r2SCAN predicts that the 197Au Mössbauer spectrum of Au2AgLa (space group Pmmn, no. 59) has a quadrupole splitting (Au) of 1.46 mm/s, a field gradient Vzz (Au) of 12.6 ×10²¹ V/m² and a field gradient's asymmetry (Au) of 0.76. r2SCAN with HSE06 band edges predicts that a Mo-on-vanadium substitution (Mo_{V}) in cubic hafnium pyrovanadate (space group Pa-3, no. 205) (growth conditions giving the lowest defect formation energy) (remark: further charges may be stable) has a formation energy with Fermi level at valence band top (charge +1) of -2.80 eV and a formation energy with Fermi level at valence band top (charge 0) of 0.67 eV. r2SCAN+SOC gives Sc4MgCo3 (space group P4/mmm) a magnetic anisotropy constant of -0.032 MJ/m³ and a magnetic anisotropy energy of -0.0094 meV per magnetic atom. r2SCAN gives GdWO4Cl (space group C2/m) a rms displacement at 298 K (O, a) of 0.116 Å, a rms displacement at 298 K (O, b) of 0.136 Å, a rms displacement at 298 K (O, c) of 0.119 Å, a rms displacement at 298 K (Cl, a) of 0.098 Å, a rms displacement at 298 K (Cl, b) of 0.202 Å and a rms displacement at 298 K (Cl, c) of 0.103 Å. r2SCAN+SOC predicts that hole-type charge carriers in AsTeSe3 (space group P21/m, no. 11) (remark: The undoped crystal's own electrons and holes change the coefficient by 10 μV/K or more up to 10²¹ per cm³ at 300 K, up to 10²¹ at 600 K and up to 10²¹ at 900 K, and the second set's often at heavier doping and lower temperature too. Those values hang on the overlap, and on giving electrons and holes the same relaxation time. r2SCAN can close a real gap. HSE06 gives these bands no gap) has a Seebeck coefficient at 900 K (doping 1e+21 per cm³) of 0 μV/K. DD-RSH-CAM gives the H interstitial (H_{i}) in ecandrewsite (zinc metatitanate) a classical barrier to nonradiative capture (hole capture at charge 0) of 2.54 eV. r2SCAN gives the 193Ir Mössbauer spectrum of IrNaRb3O4 (space group C2/c, no. 15) a quadrupole splitting (Ir) of 8.39 mm/s, a field gradient Vzz (Ir) of 54.4 ×10²¹ V/m² and a field gradient's asymmetry (Ir) of 0.03. r2SCAN predicts that Pt6Ca3Si2 (space group Im-3m, no. 229) has a states at the Fermi level per eV per atom of its element (Ca 3d) of 0.17, a states at the Fermi level per eV per atom of its element (Pt 5d) of 0.19 and a states at the Fermi level per eV per atom of its element (Si 3p) of 0.37. HSE06 with a spin-orbit shift gives 1L-BiBrTe/1L-SnS2 a computed lower sheet's gap of 2.457 eV and a computed upper sheet's gap of 1.226 eV. r2SCAN predicts that Pd6Pt2Bi (space group C2/m) has a field gradient Vzz (Pt) of -6.05 ×10²¹ V/m² and a field gradient's asymmetry (Pt) of 0.34. r2SCAN+rVV10 shifted to the HSE06 gap predicts that PuTl3Rb3Br8 (space group R-3m, no. 166) has a computed onset above band gap of 0.12 eV, an onset of direct absorption at 10 per μm of 5.32 eV, a direct absorption at 589 nm of 2.4 per μm and an efficiency of an ideal solar cell 0.5 μm thick by direct absorption of 27.7 %. r2SCAN gives CaIrPdSn2 (space group P4/nmm) a quadrupole coupling size (Ir) of 37.2 MHz and a highest NQR line (Ir) of 18.6 MHz. r2SCAN+SOC predicts that La21Mn8C12Bi7 (space group Fm-3m, no. 225) has a magnetic anisotropy constant of 0.17 MJ/m³ and a magnetic anisotropy energy of 0.15 meV per magnetic atom. HSE06 predicts that AcNiIrO6 (space group P312) has a sizes of the largest moments within atomic spheres (Ir) of 1.16 μB, a sizes of the largest moments within atomic spheres (Ni) of 0.92 μB and a sizes of the largest moments within atomic spheres (O) of 0.29 μB. r2SCAN gives the 197Au Mössbauer spectrum of AlAuCe (space group Pnma, no. 62) a quadrupole splitting (Au) of 1.42 mm/s, a field gradient Vzz (Au) of 12.8 ×10²¹ V/m² and a field gradient's asymmetry (Au) of 0.54. r2SCAN predicts that Pt3Mg2Ca3 (space group P63/mcm, no. 193) has a field gradient's asymmetry (Pt) of 0.52.